zinc-blende GaP (F-43m), O on P's site next to a vacancy of Ga, charge -1, spin 1/2, about C1 symmetry, nucleus: Ga with 4 P at 2.33 to 2.38 Å, 2.33 Å from the atom with the most spin / DD-PBE0 on HSE06 geometries (remark: the isotropic part lacks core polarization) / gallium-69 contact hyperfine constant -30.0 MHz / Ga-69 dipolar hyperfine constant A_dip (A∥ = A_iso + 2A_dip) 1.95 MHz
Mo (Im-3m), ordered alloy with Nb substituting for 1 of 16 Mo atoms, charge-neutral Mo15Nb cell with Pm-3m symmetry, uniaxial tensile loading along [100], all other stress components relaxed to zero / DFT-PBEsol (remark: not checked against measurements; earlier instabilities weren't tested; too small to tell from the k-mesh's error) / change in ideal tensile strength relative to the pure host -0.6 %
indium zinc oxide (amorphous, 1 In per 5 Zn), Zn atom (bonded to 4 O; 3.71 Å from the defect) at an O vacancy with one H 2.3 Å away (charge -1; as H on metal; the missing O was bonded to 1 In and 4 Zn; the metals nearest to the vacant site are Zn at 1.5 Å, Zn at 1.7 Å, Zn at 2.0 Å, Zn at 2.4 Å and In at 2.4 Å) / DFT-r2SCAN (remark: such values missed their lab check; a learned potential made the glass; it may ionize in a larger cell; metals trap two of the electrons, and in HSE06 such forms are almost never as stable as charge +1) / QCC C_Q for Zn-67 -27.3 MHz / EFG asymmetry parameter η 0.70
rutile GeO2 (P42/mnm), substitutional Os on the Ge site (Os_{Ge}), charge +1, spin 3/2, about D2h symmetry, nucleus: O with 2 Ge at 1.89 Å and 1 Os at 1.94 Å, 1.94 Å from the atom with the most spin, mean of 2 alike / DFT-HSE06 (remark: the ground state is unsure) / isotropic part of the ¹⁷O hyperfine tensor -0.58 MHz / anisotropic part b of the ¹⁷O hyperfine interaction (A∥ = a_iso + 2b) -3.90 MHz / nuclear quadrupole coupling constant of ¹⁷O 7.19 MHz / EFG asymmetry parameter η 0.24 / N↑ − N↓ in the atom's Voronoi cell 0.102 electrons / atomic s spin population ρ_s (PAW sphere) 0.001 electrons
zincblende SiGe, substitutional Pd on the Si site (Pd_{Si}), an ordered alloy, charge +1, spin 1/2, about C3v symmetry, nucleus: Ge with 3 Si at 2.39 to 2.42 Å and 1 Pd at 2.45 Å, 4.06 Å from the atom with the most spin, mean of 3 alike / DD-PBE0 on HSE06 geometries (remark: sensitive to the k-mesh) / N↑ − N↓ in the atom's Voronoi cell 0.035 electrons
α-quartz SiO2(0001) with 9.7 geminal silanols per nm², etch step (*O)2Si(OH)2 + HF(g) + NH3(g) → (*O)2SiF(OH) + H2O(g) + NH3(g) (HF replacing OH, with NH3 as the proton's relay), 1.44 nm² cell / ωB97M-V//r2SCAN+rVV10 with a CCSD(T) cluster correction (remark: r2SCAN+rVV10 missed its lab check on barriers; a barrierless path may exist; a higher saddle may lie on the way; the saddle covers only a later part of the step; the saddle covers only part of the step; the saddle may be that of another motion) / reverse activation energy from the adsorbed products 0.44 eV
wurtzite AlN, Ti-C pair (Ti_{Al}–C_{N}), charge +1, spin 1/2, about C3v symmetry, nucleus: Al with 4 N at 1.89 to 1.90 Å, 4.32 Å from the atom with the most spin, mean of 6 alike / DD-PBE0 on HSE06 geometries / N↑ − N↓ in the atom's Voronoi cell 0.002 electrons
Os2Al3 (I4/mmm), free-standing 0.36 nm thick (101) film, 6 atomic layers, both faces Al-terminated and cut 0.59 Å above the next Al layer / RPBE on rescaled r2SCAN geometries (remark: not checked against measurements) / E − E_bulk per atom (0 K, μ of excess atoms set to that of metallic Al) 0.700 eV atom⁻¹ / surface energy per nominal area at 0 K (excess atoms referenced to Al metal) 1.46 J/m^2